[r2SCAN] SrAl2O4 (space group P21): Δa/a0 in percent at a ΔV/V0 of 1% = 0.20, percent change in lattice parameter b per 1% change in volume = 0.36, percent change in lattice parameter c per 1% change in volume = 0.43
[r²SCAN+U] Fe2P2O7 (space group P-1): Δa/a0 in percent at a ΔV/V0 of 1% = 0.41, percent change in lattice parameter b per 1% change in volume = -0.03, percent change in lattice parameter c per 1% change in volume = 0.71
[r2SCAN] LiYW2O8 (space group P2/c): Δa/a0 in percent at a ΔV/V0 of 1% = 0.12, percent change in lattice parameter b per 1% change in volume = 0.75, percent change in lattice parameter c per 1% change in volume = 0.33
[r2SCAN] In₂O₃ (space group Pbcn): Δa/a0 in percent at a ΔV/V0 of 1% = 0.37, percent change in lattice parameter b per 1% change in volume = 0.30, percent change in lattice parameter c per 1% change in volume = 0.33
[r2SCAN] ZnBaAsF (space group P4/nmm): Δa/a0 in percent at a ΔV/V0 of 1% = 0.28, percent change in lattice parameter c per 1% change in volume = 0.44
[r2SCAN] β-Ca₂SiO₄: Δa/a0 in percent at a ΔV/V0 of 1% = 0.37, percent change in lattice parameter b per 1% change in volume = 0.29, percent change in lattice parameter c per 1% change in volume = 0.40
[r2SCAN] FeB₄ (space group Pnnm): Δa/a0 in percent at a ΔV/V0 of 1% = 0.44, percent change in lattice parameter b per 1% change in volume = 0.20, percent change in lattice parameter c per 1% change in volume = 0.36
[r2SCAN] La3Pt4 (space group R-3): Δa/a0 in percent at a ΔV/V0 of 1% = 0.38, percent change in lattice parameter c per 1% change in volume = 0.23
[r2SCAN] CoMn₅ (space group Cmmm): Δa/a0 in percent at a ΔV/V0 of 1% = 0.32, percent change in lattice parameter b per 1% change in volume = 0.37, percent change in lattice parameter c per 1% change in volume = 0.32
[r2SCAN] Ni5Si (space group Cmmm): Δa/a0 in percent at a ΔV/V0 of 1% = 0.34, percent change in lattice parameter b per 1% change in volume = 0.31, percent change in lattice parameter c per 1% change in volume = 0.36
[r2SCAN] Sr2FeCrAsO3 (space group P4/nmm) (remark: In frozen waves, with the same functional and other k-points, the mode nearest to the one at 133 cm⁻¹ lies at 148, so that frequency is doubtful; In frozen waves, with the same functional and other k-points, the mode nearest to the one at 262 cm⁻¹ lies at 252, so that frequency is doubtful): Δa/a0 in percent at a ΔV/V0 of 1% = 0.24, percent change in lattice parameter c per 1% change in volume = 0.53
[r2SCAN] NbGdNaKO₅ (space group P4/nmm): Δa/a0 in percent at a ΔV/V0 of 1% = 0.25, percent change in lattice parameter c per 1% change in volume = 0.51
[r2SCAN] Cd₂Ge₂AsP₃ (space group C2): Δa/a0 in percent at a ΔV/V0 of 1% = 0.36, percent change in lattice parameter b per 1% change in volume = 0.31, percent change in lattice parameter c per 1% change in volume = 0.31
[r2SCAN] RuBa₃O₆ (space group C2/m): Δa/a0 in percent at a ΔV/V0 of 1% = 0.28, percent change in lattice parameter b per 1% change in volume = 0.34, percent change in lattice parameter c per 1% change in volume = 0.28
[r2SCAN] Ga₂Ti₆N (space group P4/mmm): Δa/a0 in percent at a ΔV/V0 of 1% = 0.29, percent change in lattice parameter c per 1% change in volume = 0.42
[r²SCAN+rVV10] LaNaSe₂ (space group R3̄m): Δa/a0 in percent at a ΔV/V0 of 1% = 0.23, percent change in lattice parameter c per 1% change in volume = 0.55
[r²SCAN+U] 3R-NiAgO₂: Δa/a0 in percent at a ΔV/V0 of 1% = 0.43, percent change in lattice parameter c per 1% change in volume = 0.14
[r2SCAN] VFeP (space group Pnma): Δa/a0 in percent at a ΔV/V0 of 1% = 0.29, percent change in lattice parameter b per 1% change in volume = 0.46, percent change in lattice parameter c per 1% change in volume = 0.25
[r²SCAN+rVV10] ordered Mg₀.₅Zn₀.₅Se (space group P3m1): Δa/a0 in percent at a ΔV/V0 of 1% = 0.35, percent change in lattice parameter c per 1% change in volume = 0.30
[r2SCAN] Al₈Fe₄Eu (space group I4/mmm): Δa/a0 in percent at a ΔV/V0 of 1% = 0.33, percent change in lattice parameter c per 1% change in volume = 0.34
[r2SCAN] orthorhombic LaInO3 (space group Pnma): Δa/a0 in percent at a ΔV/V0 of 1% = 0.29, percent change in lattice parameter b per 1% change in volume = 0.41, percent change in lattice parameter c per 1% change in volume = 0.30
[r2SCAN] Ti₅Sc₃N₈ (space group R3̄m): Δa/a0 in percent at a ΔV/V0 of 1% = 0.34, percent change in lattice parameter c per 1% change in volume = 0.33
[r2SCAN] LiFeAs (space group P4/nmm): Δa/a0 in percent at a ΔV/V0 of 1% = 0.33, percent change in lattice parameter c per 1% change in volume = 0.34
[r2SCAN] Sc₂Ba₂O₅ (space group Pbam): Δa/a0 in percent at a ΔV/V0 of 1% = 0.37, percent change in lattice parameter b per 1% change in volume = 0.37, percent change in lattice parameter c per 1% change in volume = 0.26